Calculated properties

At the r2SCAN level, Ag2Cl2F (space group Cc) shows a Drude plasma frequency of 1.62 eV, a v_F,rms of 1.94 ×10⁵ m/s, an interconnect figure of merit ρλ of 39.5 ×10⁻¹⁶ Ω m², an ω_p,min of 1.20 eV, an ω_p,max of 1.99 eV and a best-axis ρλ of 29.1 ×10⁻¹⁶ Ω m².

At the r2SCAN level, TmMn2 (space group P63/mmc) shows a Drude plasma frequency of 1.02 eV, a v_F,rms of 1.02 ×10⁵ m/s, an interconnect figure of merit ρλ of 52.1 ×10⁻¹⁶ Ω m², an ω_p,min of 0.95 eV, an ω_p,max of 1.05 eV and a best-axis ρλ of 50.0 ×10⁻¹⁶ Ω m².

According to r2SCAN, Y2Cu2GeSi (space group P-6m2) has a Drude plasma frequency of 2.65 eV, a v_F,rms of 3.63 ×10⁵ m/s, an interconnect figure of merit ρλ of 32.7 ×10⁻¹⁶ Ω m², an ω_p,min of 1.60 eV, an ω_p,max of 3.04 eV and a best-axis ρλ of 25.5 ×10⁻¹⁶ Ω m².

At the r2SCAN level, Sr2Fe2Ge2C (space group C2/m) shows a Drude plasma frequency of 1.99 eV, a v_F,rms of 2.37 ×10⁵ m/s, an interconnect figure of merit ρλ of 32.8 ×10⁻¹⁶ Ω m², an ω_p,min of 1.41 eV, an ω_p,max of 2.64 eV and a best-axis ρλ of 19.7 ×10⁻¹⁶ Ω m².

At the r2SCAN level, Cu11As3 (space group Amm2) shows a Drude plasma frequency of 3.76 eV, a v_F,rms of 6.00 ×10⁵ m/s, an interconnect figure of merit ρλ of 22.5 ×10⁻¹⁶ Ω m², an ω_p,min of 2.53 eV, an ω_p,max of 5.02 eV and a best-axis ρλ of 14.1 ×10⁻¹⁶ Ω m².

According to r2SCAN, Ni6PdPt5 (space group Immm) has a Drude plasma frequency of 6.19 eV, a v_F,rms of 4.23 ×10⁵ m/s, an interconnect figure of merit ρλ of 6.70 ×10⁻¹⁶ Ω m², an ω_p,min of 5.84 eV, an ω_p,max of 6.38 eV and a best-axis ρλ of 6.44 ×10⁻¹⁶ Ω m².

At the r2SCAN level, ScNiSi2 (space group Immm) shows a Drude plasma frequency of 3.67 eV, a v_F,rms of 4.51 ×10⁵ m/s, an interconnect figure of merit ρλ of 18.3 ×10⁻¹⁶ Ω m², an ω_p,min of 2.88 eV, an ω_p,max of 4.20 eV and a best-axis ρλ of 14.1 ×10⁻¹⁶ Ω m².

According to r2SCAN, TaPt5Zn4 (space group P4/mmm) has a Drude plasma frequency of 5.90 eV, a v_F,rms of 8.34 ×10⁵ m/s, an interconnect figure of merit ρλ of 12.4 ×10⁻¹⁶ Ω m², an ω_p,min of 5.82 eV, an ω_p,max of 6.07 eV and a best-axis ρλ of 12.1 ×10⁻¹⁶ Ω m².